Computed values

Q: What does the Bethe-Salpeter equation (on r²SCAN's bands) give for Ga(NO2)(NO3)4 [C2]?
A: The lowest-exciton singlet-triplet energy gap ΔE$_{ST}$ is 451.0 meV and the BSE binding energy of the lowest singlet exciton is 1.996 eV.

Q: What does the Bethe-Salpeter equation (on r²SCAN's bands) give for RbMg2InCl6 [P63/mmc]?
A: The lowest-exciton singlet-triplet energy gap ΔE$_{ST}$ is 1236.5 meV, the BSE binding energy of the lowest singlet exciton is 0.893 eV and the E(first bright exciton) − E(S$_1$) is 0.000 meV.